{"formula": "Sc8Ag", "sg": "I4/mmm, #139", "xc": "r2SCAN meta-GGA", "spontaneous magnetization [T]": 0.088, "DOS spin polarization at EF [%]": 32}
{"formula": "Ce6NbO12", "sg": "R-3, #148", "xc": "HSE06 hybrid DFT", "calculated band gap in one spin channel [eV]": 5.16}
{"formula": "Cs5Pb2S4", "sg": "C2/m, #12", "xc": "r2SCAN+rVV10", "visible light transmittance of a 10 nm film [%]": 80, "width of the photon-energy range with hyperbolic dispersion [eV]": 0.66, "interband ε2 averaged over 800–2500 nm": 0.42}
{"formula": "InPaSe3", "sg": "Cmcm, #63", "xc": "HSE06 hybrid DFT", "calculated energy band gap [eV]": 1.48}
{"formula": "LaMnAs2", "sg": "I4/mmm, #139", "xc": "r2SCAN meta-GGA", "mean atoms-in-molecules (AIM) charge on La [e]": 1.57, "mean atoms-in-molecules (AIM) charge on Mn [e]": 0.67, "mean atoms-in-molecules (AIM) charge on As [e]": -1.12}
{"formula": "Na3AlP2", "sg": "Ibam, #72", "xc": "r2SCAN shifted to the HSE06 gap", "zero-frequency electronic refractive index": 2.48, "electronic part of the relative permittivity (εel)": 6.15, "589 nm refractive index": 2.79, "long-wavelength Δn": 0.109, "double refraction for 589 nm light": 0.133, "direct optical absorption onset E_onset at 1 μm⁻¹ [eV]": 2.44}
{"formula": "Cu5Zn6", "sg": "Immm, #71", "xc": "r2SCAN meta-GGA", "absorptive part of the interband relative permittivity at 0.5 eV": 107, "absorptive part of the interband relative permittivity at 0.75 eV": 47, "absorptive part of the interband relative permittivity at 1 eV": 24, "absorptive part of the interband relative permittivity at 1.25 eV": 13, "absorptive part of the interband relative permittivity at 1.5 eV": 8.5, "absorptive part of the interband relative permittivity at 2 eV": 4.3}
{"formula": "Ba2LaYSe4", "sg": "P2/m, #10", "xc": "r2SCAN+rVV10", "absorptive part of the interband relative permittivity at 3 eV": 0.35, "absorptive part of the interband relative permittivity at 5 eV": 6.0}
{"formula": "La2PdIn", "sg": "P4/mmm, #123", "xc": "r2SCAN meta-GGA", "number of electrons in occupied 5s states per In atom": 1.2, "DOS-weighted average of E − EF over occupied In 5s states [eV]": -5.26, "number of electrons in occupied 5p states per In atom": 2.0, "DOS-weighted average of E − EF over occupied In 5p states [eV]": -1.42}
{"formula": "Y4Ga2O9", "sg": "Pbcn, #60", "xc": "r2SCAN meta-GGA", "number of electrons in occupied 2p states per O atom": 5.0, "oxygen 2p band centre (filled states only, valence band top at zero) [eV]": -1.67}
{"formula": "MgCr2F12", "sg": "P-1", "xc": "r2SCAN+U+rVV10", "size of the Cr NMR quadrupolar coupling CQ [MHz]": 37.5, "highest pure quadrupole resonance frequency of chromium [MHz]": 20.1}
{"formula": "Ba2AgAu4Ga3", "sg": "P-4m2", "xc": "r2SCAN meta-GGA", "nearest-neighbour Au–Ga distance [Å]": 2.62, "nearest-neighbour Ag–Au distance [Å]": 2.76, "nearest-neighbour Ba–Au distance [Å]": 3.53}
{"formula": "ScRh7", "sg": "Fm-3m", "xc": "r2SCAN meta-GGA", "volume [A^3/atom]": 14.2}
{"formula": "ScSn3", "sg": "Cmcm, #63", "xc": "r2SCAN meta-GGA", "free-carrier plasma frequency [eV]": 4.55, "root mean square (RMS) electron velocity on the Fermi surface [×10⁵ m/s]": 6.99, "ρ0 × λ [×10⁻¹⁶ Ω m²]": 18.4, "plasma frequency along the direction where it is lowest [eV]": 3.40, "highest plasma frequency ωp in any direction [eV]": 5.04, "ρ0λ along the best axis [×10⁻¹⁶ Ω m²]": 15.6}
{"formula": "La2InGe", "sg": "P21/m, #11", "xc": "r2SCAN meta-GGA", "nearest-neighbour In–Ge distance [Å]": 2.81, "nearest-neighbour La–Ge distance [Å]": 3.22}
{"formula": "Ca2ScTaO6", "sg": "P21/m, #11", "xc": "r2SCAN meta-GGA", "nearest-neighbour Ta–O distance [Å]": 1.97, "nearest-neighbour Sc–O distance [Å]": 2.04, "nearest-neighbour Ca–O distance [Å]": 2.28}